Simulation summary

* β-Ga2O3, titanium interstitial: r²SCAN with HSE06 band edges (remark: a lower state may be missing; an unsure finite-size correction) 0–0 transition energy for hole capture starting from charge state +3 3.07 eV, Franck–Condon relaxation energy on hole trapping by the +3 charge state 1.38 eV, average phonon energy for hole capture in charge state +3 66 meV, classical hole capture barrier (q = +3) 0.52 eV, emission FWHM at 300 K for hole capture in charge state +3 0.77 eV
* O-site vacancy in amorphous quaternary In–Ga–Zn–O, In:Ga:Zn = 3:2:1, independent structural model 7 with 174 atoms: r2SCAN (remark: a learned potential made the glass; not checked against measurements) long-range migration barrier from the lowest-energy site, charge state +2 1.07 eV
* amorphous In-Ga-Zn-O (In:Ga:Zn = 3:1:2), Zn atom (bonded to 4 O at 1.93 to 2.00 Å), quenched, defect-free, sample ID 1: r²SCAN with semicore states (remark: such values missed their lab check; a learned potential made the glass) ⁶⁷Zn quadrupole coupling C_Q (eQV_zz/h) 22.8 MHz
* reaction 2 Co(iPr-dad)2(g) + 9 Al(CH3)3(g) + 49/6 H2(g) → Co2Al9(s) + 76/9 CH3CHCH2(g) + 8 HCN(g) + 77/3 CH4(g), iPr-dad: 1,4-diisopropyl-1,4-diazabutadiene: r²SCAN+rVV10//rev-vdW-DF2 (remark: this method missed its lab check, putting depositions too far uphill) electronic contribution to the reaction energy -3.00 eV, reaction Gibbs energy at 200 °C with all gaseous species at partial pressures of 1 bar -17.39 eV, reaction Gibbs energy at 300 °C with all gaseous species at partial pressures of 1 bar -20.37 eV, reaction Gibbs energy at 400 °C with all gaseous species at partial pressures of 1 bar -23.26 eV
* ferroelectric orthorhombic O2Zr, aluminum interstitial: r2SCAN (remark: the spin is unsure; a lower state may be missing) unpaired-electron count n_unp at a net charge of +3 0.0, unpaired-electron count n_unp at a net charge of +1 0.0, unpaired-electron count n_unp at a net charge of 0 1, unpaired-electron count n_unp at a net charge of -1 0.0, Al local moment for q = 0 (PAW sphere) 0.00 μB
* O vacancy with added F near the HfO2/Si(001) interface, 0.3 Å into the amorphous HfO2 from interface 1, the upper (001) face of Si against HfO2: r2SCAN (remark: one site in one model; the defect moves or rebonds away from this site; a nearby site is lower; not checked against measurements) energy of the passivation reaction with respect to free F2 molecules, for a Fermi level at the center of the Si bandgap (negative values exothermic) -4.67 eV, defect passivation energy with HF as the reactant and 1/2 H2 as the byproduct (Fermi energy at the center of the silicon bandgap, negative if exothermic) -1.85 eV
* amorphous In-Ga-Zn-O (In:Ga:Zn = 3:1:1), O atom (bonded to 1 In and 2 Ga; 3.69 Å from the defect) at interstitial H (charge +1; as a hydroxyl; nearest metals Zn at 2.4 Å, In at 2.6 Å, Ga at 2.7 Å, In at 3.1 Å and In at 3.1 Å): LAK on r²SCAN geometries (remark: such values missed their lab check; a learned potential made the glass) C_Q(¹⁷O) 4.73 MHz
* decomposition of chemisorbed or physisorbed CH3CH2CH2CH3 to surface-bound CH3CH2CH2CH2 and H on Al/Ir-terminated IrAl(110): r²SCAN+rVV10//rev-vdW-DF2 (remark: the same calculation in rev-vdW-DF2 missed its lab check) intrinsic activation energy of the surface step, from the adsorbed reactant 0.53 eV, energy of the activated complex relative to the reactant in the gas phase 0.03 eV